First-principles data

1. dissociation of adsorbed HCOOH into adsorbed HCOO and H on Mo(321): harmonic transition-state theory on RPBE//rev-vdW-DF2 log10(k<sub>f</sub>/s⁻¹) at 200 °C 3.2, log10(k<sub>f</sub>/s⁻¹) at 300 °C 4.9, log10(k<sub>f</sub>/s⁻¹) at 400 °C 6.0, base-10 logarithm of the per-site reverse rate constant in s⁻¹ at 300 °C and unit coverages -9.2, common logarithm of the reaction probability per molecule striking the surface from the gas at 300 °C -3.3
2. Ru–ring bond cleavage in Ru(cyclo[CH<sub>2</sub>CHCHCHCHCH])(CO)<sub>3</sub>* on Ru(10-11) to give adsorbed Ru(CO)<sub>3</sub> and adsorbed cyclo[CH<sub>2</sub>CHCHCHCHCH]: harmonic transition-state theory on rev-vdW-DF2 (remark: this method missed its lab check on barriers; the barrier may be too low, as DFT didn't follow the whole path) log10(k<sub>f</sub>/s⁻¹) at 200 °C 11.4, log10(k<sub>f</sub>/s⁻¹) at 300 °C 11.8, log10(k<sub>f</sub>/s⁻¹) at 400 °C 12.1